Calculated properties

| Crystal | Symmetry | System | Method | Remark | Result |
|---|---|---|---|---|---|
| 4H-SiC | P63mc | Ti on Si's site next to interstitial N, 4H polytype, charge +2, spin 1/2, on the quasi-cubic site of Si, about Cs symmetry, nucleus: C with 4 Si at 1.83 to 1.89 Å, 2.69 Å from the atom with the most spin, mean of 2 alike | HSE06 hybrid DFT | - | isotropic ¹³C hyperfine coupling a 10.7 MHz; axial ¹³C hyperfine coupling b (A∥ = a + 2b) 2.37 MHz; net spin on the atom (in its Voronoi cell) 0.018 electrons; net s spin on the atom (in its PAW sphere) 0.002 electrons; net p spin on the atom (in its PAW sphere) 0.011 electrons |
| elementary step Rh(CH2CHCH2)3* + * → Rh(CH2CHCH2)2* + CH2CHCH2* on Rh(100) | - | - | rev-vdW-DF2 | this method missed its lab check; the path may not begin at the reactant's pose; it probably has a faster way to split; the saddle is mainly another motion than the bond's breaking; the top lies below the separated reactants or products | energy of the transition state relative to the gas-phase reactant -4.27 eV |
| zinc-blende GaAs | F-43m | Be on Ga's site next to a vacancy of As, net spin 1 μB at charge +1 and 0 μB at charge 0, in a metastable form at charge +1 and 0 | HSE06 hybrid DFT | one charge is never the lowest (negative U); such values missed their lab check | relaxation energy (charge 0, from the geometry of charge +1) 0.77 eV |
| dissociation of adsorbed NH3 into adsorbed NH2 and H on Ir(111) with 1.2 preadsorbed Cp ligands per nm² | - | in-plane cell area 1.61 nm² | RPBE//rev-vdW-DF2 | any barrier to entering the layer is left out | energy of the transition state relative to the gas-phase reactant 0.80 eV |